Computed values

formula  space group  method  result
Na2Li2SrP2  R-3m  PBEsol  bulk modulus 37 GPa
ScPt<sub>2</sub>Zn<sub>3</sub>  P6/mmm  r²SCAN  energy of formation -0.7 eV/atom